copper(I) iodide (space group F-43m), pure shear stress on the (111) plane in the [1-10] direction by r2SCAN meta-GGA => length of the most stretched Cu–I bond at 0% shear strain 2.604 Å, length of the most stretched Cu–I bond at 1.4% shear strain 2.606 Å, length of the most stretched Cu–I bond at 3.5% shear strain 2.605 Å, length of the most stretched Cu–I bond at 7% shear strain 2.608 Å, length of the most stretched Cu–I bond at 10.5% shear strain 2.612 Å, length of the most stretched Cu–I bond at 14% shear strain 2.618 Å